Calculated properties

Task: estimate the r2SCAN+rVV10 result for a Mo(110) coating on Si-terminated W5Si3(110).
Answer: interfacial spacing d 1.82 Å

Task: estimate the r2SCAN with hybrid band edges result for GaN with an amorphous Ge0.2Si0.8O2 overlayer (remark: a learned potential made the glass; this method failed a lab check: barrier for electrons).
Answer: barrier height for electrons going from GaN to Ge0.2Si0.8O2 3.099 eV